{"compound": "tetragonal La2FeAlO6", "space_group": "I4/m", "system": "(100) facet, 10.8 Å thick film", "method": "HISS", "remark": "not the ground state", "computed band gap [eV]": 4.33}
{"compound": "AuCuNi3Sn2", "space_group": "Cm", "system": "(010) surface, 3.9 Å film", "method": "r²SCAN", "computed band gap [eV]": 0.00}